Simulation summary

| Compound | Symmetry | System | Method | Remark | Result |
|---|---|---|---|---|---|
| WSi2 | I4/mmm | C11b structure, in biaxial tension in (001), equal strains in the plane, free along its normal | RPBE | - | mean in-plane true stress (at 0.8% biaxial strain) 3.79 GPa; mean in-plane true stress (at 2% biaxial strain) 9.02 GPa; mean in-plane true stress (at 4% biaxial strain) 16.5 GPa; mean in-plane true stress (at 6% biaxial strain) 22.5 GPa; mean in-plane true stress (at 8% biaxial strain) 27.2 GPa; mean in-plane true stress (at 10% biaxial strain) 30.7 GPa |
| CH2C(CH)N adsorbed on Si-terminated hexagonal MoSi2(10-11) | - | - | r2SCAN+rVV10//rev-vdW-DF2 | the same calculation in rev-vdW-DF2 missed its lab check | formation energy (against CH4(g), NH3(g) and H2(g)) 3.25 eV |
| OH-terminated MgO(111) with a bridging OH density of 13.1 nm⁻² | - | Al atom (bonded to 3 C, and to O of the surface) of intact adsorbed AlMe3, coverage 1.09 per nm² | r2SCAN ΔSCF on r2SCAN+rVV10 geometries | its lab check passed, but had no case like this; its calibration, in a metal, may not carry over | core-level Al 2p3/2 binding energy (from the vacuum level of the adsorbate-free surface, calibrated to one measured line) 75.54 eV |
| amorphous 3:1:1 indium-gallium-zinc oxide | - | In atom (bonded to 5 O; to 6 O without the defect; 2.76 Å from the defect) at an O vacancy (charge 0; the missing O was bonded to 3 In and 1 Ga; nearest metals In at 1.7 Å, Ga at 1.7 Å, In at 2.6 Å, In at 2.8 Å and In at 3.5 Å) | HSE06 on r2SCAN geometries | such values missed their lab check, which had only other elements; a learned potential made the glass | quadrupole coupling C_Q of ¹¹⁵In 319 MHz |